Simulation summary

| Crystal | Case | Method | Remark | Result |
|---|---|---|---|---|
| aqueous cleavage of the Si-O bond of SiH2(SiH3)-OH (a cluster model of silicon) by water (helped by H3PO4) | associative pathway, 3 additional explicit waters, etchant concentration 1 mol/L | ωB97M-V/SMD//B3LYP-D4 | this method missed its lab check | reactant complex (RC) electronic energy relative to infinitely separated reactants -31.5 kJ mol⁻¹; electronic energy ΔE of transition state 1 (hydrogen transfer and Si–O bond formation) referenced to the free reactants 0.9 kJ mol⁻¹; electronic energy change on forming the intermediate adduct from the isolated reactants -0.6 kJ mol⁻¹; relative electronic energy of transition state 2 (Si-O scission and H transfer, separated reactants as zero) 11.6 kJ mol⁻¹; E$_{elec}$(PC) rel. to isolated reactants -34.9 kJ mol⁻¹ |
| α-quartz SiO$_{2}$(10$\bar{1}$0) with 7.6 × 10¹⁴ vicinal silanols cm⁻² | etch step (*O)3Si(OH) + HF(g) → (*O)2SiF(OH) + *OH (HF breaking the Si-O back bond, with a neighbouring group of the surface as the proton's relay), lateral cell size: 1.31 nm² | HSE06-D3(BJ)//r2SCAN+rVV10 with a CCSD(T) cluster correction | r2SCAN+rVV10 missed its lab check on barriers | activation energy from the adsorbed state 2.35 eV; transition-state energy relative to the separated reactants 1.74 eV; E$_{a}$,rev 1.81 eV |
| the second intermediate in the aqueous cleavage of the Si-O bond of SiF3-OSn(OH)3 (a cluster model of a silicate of Sn) by OH⁻ | 3 further explicit waters, etchant at 1 mol/L, associative path; at this point: adduct | ωB97M-V/SMD//B3LYP-D4 | - | Wiberg bond index of the Si–O bond to the leaving group 0.48; IAO charge on the central Si atom 2.01 e; IAO partial charge of the leaving oxygen atom -0.85 e |
| polar orthorhombic (Pca21) HfO$_{2}$ with Gd on 6.25% of the cation sites and compensating vacancies on 1.56% of the O sites | film orientation (111), biaxial strain 0%, one Hf$_{30}$Gd$_{2}$O$_{63}$ SQS, switching path: uniform, polar ↔ spacer layer swap | DFT (PBEsol) | the same calculation in r2SCAN+rVV10 missed its lab check; real films switch at far lower fields | intrinsic coercive field for forward switching, from the steepest slope of the energy path 13.9 MV/cm; intrinsic coercive field from max. dE/dP along the path, backward switching 10.0 MV/cm |
| monoclinic (P21/c) ZrO2 with N on 3.12% of the anion sites and Cl on 3.12% of the anion sites | stress-free, Zr32O60N2Cl2 cell | r2SCAN+rVV10 | - | average Bader charge per Zr atom 2.66 e; average Bader charge per O atom -1.34 e; average Bader charge per N atom -1.67 e; average Bader charge per Cl atom -0.70 e |
| F⁻-mediated scission of the Si-Si σ bond in SiH$_{3}$-SiH$_{3}$ in water (cluster model of silicon) | no extra explicit waters, [etchant] = 1 mol/L, by an associative mechanism | ωB97M-V/SMD//B3LYP-D4 | this method missed its lab check; the change with temperature is unreliable; rough, as its top isn't a saddle; with so few waters the barrier may be far off | activation free energy at 80 °C (largest rise from the reactants or any earlier minimum) 32.4 kJ mol⁻¹; base-10 logarithm of the per-bond Eyring rate in s⁻¹ at 80 °C and an etchant concentration of 1 mol L⁻¹ 8.1 |
| GaN(0001) with θ(Cl) = 3/4 ML, 1 ML being one per top Ga | one impact of a neutral 25 eV Kr atom, incidence along the surface normal, impact parameter 1.42 Å with respect to Cl at height 1.8 Å and 0.16 Å with respect to Ga at depth 0.1 Å, surface temperature 0 K, depth counted downward from the top host atom | r2SCAN molecular dynamics | one trajectory, not a mean | projectile depth after 1.3 fs -5.35 Å; projectile depth after 9.8 fs -4.71 Å; projectile depth after 18.4 fs -4.06 Å; projectile depth after 27.1 fs -3.43 Å; projectile depth after 38.2 fs -2.72 Å; projectile depth after 51.4 fs -2.03 Å |
| a-GaZnO (Ga:Zn = 5:1) | O atom (bonded to 3 Ga; 3.00 Å from the defect) at an O vacancy with one H 3.9 Å away (charge +1; as H on metal; the missing O was bonded to 3 Ga; the metals nearest to the vacant site are Ga at 1.8 Å, Ga at 2.1 Å, Ga at 2.4 Å, Ga at 2.9 Å and Ga at 3.2 Å) | DFT (r2SCAN) | not checked against measurements; a learned potential made the glass; without the cell's charged background, about 0.2 eV higher per unit of positive charge; with the core hole its sign may differ | initial-state O 1s core-level binding energy shift relative to the O average in the defect-free film 0.33 eV; initial-state O 1s core-level binding energy shift relative to the same atom in the defect-free structure 0.18 eV |